{"compound": "hexagonal YZn3N3", "space_group": "P63/mmc", "method": "r²SCAN+D3(BJ)-ATM", "formation energy per atom [eV per atom]": -0.66}
{"compound": "FrLuSe2", "space_group": "R-3m", "system": "(11-20) surface, 10.3 Å film", "method": "optB86b-vdW", "remark": "doubtful: it includes the strain energy of another functional's geometry", "surface energy [J m⁻²]": 0.60}
{"compound": "triclinic ZrV9Mo2Si4", "space_group": "P1", "system": "dopants close together", "method": "r²SCAN", "shortest Zr···Zr pair distance d_min [Å]": 2.972}
{"compound": "monoclinic Ba5LaO6", "space_group": "C2/m", "method": "vdW-DF-cx", "mean density of states in a window of roughly ±0.4 eV centred on EF [states/eV per atom]": 0.181}
{"compound": "tetragonal ordered Hf0.8Zr0.2C(110) surface", "space_group": "I4/m", "system": "15.5 Å thick film", "method": "PBEsol", "mean density of states in a window of roughly ±0.2 eV centred on EF [states/eV per atom]": 0.141}
{"compound": "cubic MgZrCo4", "space_group": "F-43m", "system": "Zr_{Co}^{0}, 24 atoms/cell", "method": "PBEsol+DMFT", "largest long-lived d-shell local moment in the paramagnetic state [μB]": 0.451, "maximum equal-time d-shell moment [μB]": 1.489}
{"compound": "orthorhombic ordered Ge0.75Si0.25", "space_group": "Pmma", "system": "Sb_{Ge} (site 1 of 3), 1 in every 24 substituted", "method": "r²SCAN", "unit-cell parameter a [Å]": 3.974, "cell length b [Å]": 4.000, "unit-cell edge length c [Å]": 11.28, "average bond length at the dopant site (4 nearest neighbors) [Å]": 2.629, "volumetric strain based on volume per atom [%]": 1.635}
{"compound": "BaSO4", "space_group": "Pnma", "system": "(100) surface, 13.3 Å film", "method": "MACE-MPA-0 (machine-learned potential)", "surface energy [J m⁻²]": 0.62}
{"compound": "tetragonal HfTi2Al4(101) surface", "space_group": "I4/mmm", "system": "4.1 Å thick film", "method": "LDA", "mean density of states in a window of roughly ±0.2 eV centred on EF [states/eV per atom]": 1.498}
{"compound": "Ag6BiSbS4Se4", "space_group": "P1", "method": "mTASK", "remark": "doubtful: the gap is so narrow that the bands may be crossed or inverted", "computed band gap [eV]": 0.03}
{"compound": "BeTlCl3", "space_group": "C2/m", "system": "(110) surface, 13.6 Å film", "method": "HSE06", "computed smallest direct gap [eV]": 5.493}
{"compound": "trigonal Pt2In3", "space_group": "P-3m1", "system": "Au_{Pt}, 1 in every 18 substituted", "method": "r²SCAN+SOC", "mean density of states in a window of roughly ±0.4 eV centred on EF [states/eV per atom]": 0.217}
{"compound": "trigonal Au3Ag2In4(11-20) surface", "space_group": "P3m1", "system": "9.0 Å thick film", "method": "HSE06", "remark": "doubtful: it includes the strain energy of another functional's geometry", "surface energy [J m⁻²]": 0.67}
{"compound": "Au7AgIn6Sn2", "space_group": "Pmm2", "system": "neutral Au vacancy (site 2 of 5), 32-atom cell, from the pure elements", "method": "r²SCAN-L", "remark": "doubtful: it includes the strain energy of another functional's geometry", "ΔEf [eV]": 0.39}
{"compound": "monoclinic Ca5VO6", "space_group": "C2/m", "system": "v_{O}^{0} (site 2 of 2), 36 atoms/cell", "method": "PBEsol", "remark": "not the ground state", "net magnetic moment of the simulation cell (spin only) [μB]": 9, "maximum local spin moment [μB]": 2.309}
{"compound": "orthorhombic Sc2SbS", "space_group": "Pmmn", "method": "PBEsol", "mean density of states in a window of roughly ±0.4 eV centred on EF [states/eV per atom]": 0.504}
{"compound": "orthorhombic In2Al3P3S3", "space_group": "Pmm2", "method": "PBEsol", "atomic volume [Å³ per atom]": 22.9}
{"compound": "Ta6Fe7 mu phase(10-11) surface", "system": "8.2 Å thick film", "method": "PBEsol", "surface energy [J m⁻²]": 3.44}
{"compound": "Ba4N2HBr", "space_group": "R-3m", "method": "PBEsol", "atomic volume [Å³ per atom]": 25.6}
{"compound": "PbB2O3F2", "space_group": "P31m", "system": "neutral O vacancy, 24-atom cell", "method": "r²SCAN+rVV10", "average outward movement of the atoms coordinating the defect site [Å]": -0.220, "maximum host-atom displacement [Å]": 0.302}
{"compound": "BaAu2Al3", "space_group": "C2/m", "system": "(110) surface, 12.5 Å film", "method": "r²SCAN", "surface energy [J m⁻²]": 0.94}
{"compound": "Sr3MgCu3", "space_group": "P21/m", "method": "PBEsol", "mean density of states in a window of roughly ±0.4 eV centred on EF [states/eV per atom]": 0.585}
{"compound": "rhombohedral YMo6Se8", "space_group": "R-3", "system": "Br_{Se} (next to 3 Mo and 1 Y), 1 in every 16 substituted", "method": "GFN1-xTB (tight binding)", "mean density of states in a window of roughly ±0.4 eV centred on EF [states/eV per atom]": 0.844}
{"compound": "tetragonal Sr6NbO8", "space_group": "I4/mmm", "system": "S_{O} (6-fold site), 1 in every 16 substituted", "method": "PBEsol", "substitution energy E_sub [eV]": 3.24}